crystal & symmetry & functional & result \\
\hline
cubic EuGeF6 & No. 225 & r2SCAN meta-GGA & mean electron mass 0.55 m_e \\
triclinic C13H11ClO4 & No. 2 & r2SCAN+rVV10 & mean Bader charge (C) 0.32 e; mean Bader charge (H) 0.08 e; mean Bader charge (O) -1.20 e; mean Bader charge (Cl) -0.30 e \\